First-principles data

Calculations on a neutral vacant F site (VF) (site 3 of 3) in F6GaPd (No. 2) (calculated in a cell of 32 atoms) with r2SCAN+D3(BJ) yield a density of states within about 0.4 eV of the Fermi energy of 0.332 states/eV per atom.
Calculations on Ag9Cu (P2/m) with r²SCAN yield a volume of 16.7 Å³/atom.
Calculations on a B-for-C substitution (BC) (site 2 of 3) in C3N4Zr7 (No. 8) (1/9 substitution) with LDA (remark: doubtful: it includes the strain energy of another functional's geometry) yield a ΔE_sub of 1.10 eV.
With PET-OMat-S (machine-learned potential), we obtain for BiNbTiZr5 (No. 38) (remark: doubtful: it relaxed to a cell whose proportions differ from the given one's by over 8%) an enthalpy of formation of -0.04 eV atom⁻¹.
With r²SCAN, we obtain for Y substituting for Ba in BaMg2Si2 (I4/mmm) (1 in 5) a unit cell dimension a of 4.567 Å, a unit cell dimension c of 11.10 Å, a doped-site bond distance d_avg, averaged over the 16 nearest neighbours of 3.468 Å and a volume change per atom of -2.894 %.
With HSEsol, we obtain for lithium tantalate (No. 63) a theoretical minimum direct band gap of 5.275 eV. In experiments on LiTaO3 (R3c), the smallest direct gap is 4.9 eV (298 K).
With HISS, we obtain for Heusler YCu2In (Fm-3m) a theoretical band gap of 0.00 eV.
Calculations on GaLa2Ni2 (No. 127) with GGA-PBEsol yield a lowest zone-centre optic mode frequency (negative when imaginary) of 40.54 cm-1.
Calculations on the Fe6HfSn6(10-11) surface (No. 191) (4.1 Å thick film) with GGA-PBEsol (remark: not the ground state) yield a density of states within about 0.2 eV of the Fermi energy of 0.868 states/eV per atom, a spin polarisation near the Fermi level of -7.04 % and a largest atomic spin magnetic moment of 2.508 μB.
With PET-OMat-S (machine-learned potential), we obtain for Co2Fe2Mn2SiSn (No. 115) a volume of 12.3 Å³/atom.
With HSE, we obtain for CuMo7N8 (P3m1) (close pair) (remark: doubtful: it includes the strain energy of another functional's geometry) a defect pairing energy (negative when pairing is favourable) of -0.505 eV.
With HISS, we obtain for a Mg-for-Zn substitution (MgZn) in Co4ScZn (No. 216) (1/4 substitution) a density of states within about 0.4 eV of the Fermi energy of 0.275 states/eV per atom, a spin polarisation near the Fermi level of 34.26 %, a total spin magnetic moment of the cell of 26.89 μB and a largest atomic spin magnetic moment of 2.072 μB.
Calculations on S3Sc6Se2 (No. 12) with PET-MAD-S 1.6 (machine-learned potential) yield an enthalpy of formation of -1.83 eV atom⁻¹.
Calculations on the AuBaGa2Mg(100) surface (No. 44) (8.9 Å thick film) with LDA yield a density of states within about 0.2 eV of the Fermi energy of 0.723 states/eV per atom.
Calculations on a Zr-for-Sc substitution (ZrSc) in scandium monotelluride (No. 194) (1/16 substitution) with r²SCAN yield a ΔE_sub of 1.05 eV.
With MS-B86bl, we obtain for the Hf6P2Pt(10-10) surface (No. 189) (19.0 Å thick film) a density of states within about 0.2 eV of the Fermi energy of 0.753 states/eV per atom.
With GGA-PBEsol, we obtain for the Cs2I4Mg(100) surface (No. 139) (5.8 Å thick film) an E_surf of 0.09 J/m².
With MACE-MPA-0 (machine-learned potential), we obtain for the Cu4PdZn5(110) surface (No. 123) (4.2 Å thick film) (remark: doubtful: the cells may differ in a second way, such as a distortion that only some of them made, so their differences needn't come from the stated change) an E_surf of 0.96 J/m².
Calculations on Sb substituting for Zn (site 2 of 3) in 6H-ZnS (P63mc) (1 in 18) with HSE yield a theoretical widest gap in the density of states around EF of 1.364 eV, a theoretical highest occupied to lowest unoccupied eigenvalue gap of 1.364 eV, a total spin magnetic moment of the cell of 1 μB and a largest atomic spin magnetic moment of 0.359 μB. As measured, undoped ZnS (6H, P63mc) has a band gap of 3.84 eV.
Calculations on neutral antisite P on the Ga sublattice (PGa) (next to 2 As and 2 P) in Al4As5Ga3P2 (No. 119) (28 atoms per supercell, pure elements as reference) with HSE (remark: doubtful: it includes the strain energy of another functional's geometry) yield a defect formation energy of 3.05 eV.
With GGA-PBEsol, we obtain for AgBiF2S (No. 63) a lowest zone-centre optic mode frequency (negative when imaginary) of 33.55 cm-1.
Calculations on the Al3Nb5(101) surface (No. 140) (11.3 Å thick film) with PET-OMAD-S (machine-learned potential) yield an E_surf of 2.15 J/m².
With BEEF-vdW, we obtain for a Te-for-Br substitution (TeBr) (site 2 of 2) in Br2CaH2O2Pb (No. 8) (1/8 substitution) a theoretical widest gap in the density of states around EF of 1.939 eV and a theoretical highest occupied to lowest unoccupied eigenvalue gap of 0.000 eV.
With MACE-MPA-0 (machine-learned potential), we obtain for Hf substituting for La in Cs2LaLuS4 (P-3m1) (1 in 4) a ΔE_sub of 1.80 eV.
With r2SCAN+D3(BJ), we obtain for Bi substituting for Sn (next to 3 S and 3 Se) in ZrSn2S2Se4 (P3m1) (1 in 8) (remark: doubtful: the moment doesn't fit the electron count, so bands are partly filled on this k-mesh) a theoretical widest gap in the density of states around EF of 0.382 eV and a theoretical highest occupied to lowest unoccupied eigenvalue gap of 0.000 eV.
With HSE, we obtain for a Bi-for-Ge substitution (BiGe) (site 1 of 4) in C3Ge4Si5 (No. 156) (1/12 substitution) a density of states within about 0.4 eV of the Fermi energy of 0.075 states/eV per atom.
With PET-MAD-S 1.6 (machine-learned potential), we obtain for IrRhSi2Zn4 (No. 187) a lowest zone-centre optic mode frequency (negative when imaginary) of 74.66 cm-1.
With r2SCAN+rVV10, we obtain for the Hf2MgNi2(100) surface (No. 127) (3.6 Å thick film) an E_surf of 2.22 J/m².
Calculations on the Ge2NbSi2W(100) surface (No. 12) (16.3 Å thick film) with r²SCAN yield an average nearest-neighbor distance ⟨dNN⟩ of 2.612 Å, a distance between the top and bottom atomic planes of the slab of 14.93 Å and a separation of the closest pair of atoms of 2.486 Å.
Calculations on the Al2NbNi(110) surface (No. 123) (4.0 Å thick film) with HSE (remark: doubtful: it includes the strain energy of another functional's geometry) yield an E_surf of 1.88 J/m².
Calculations on a P-for-Se substitution (PSe) (site 2 of 2) in SSc4Se3 (No. 65) (1/12 substitution) with r²SCAN yield a ΔE_sub of -0.26 eV.
With GAM, we obtain for the (100) surface of TaPtNiCu (I-4m2) (7.5 Å film) a density of states within about 0.2 eV of the Fermi energy of 0.758 states/eV per atom.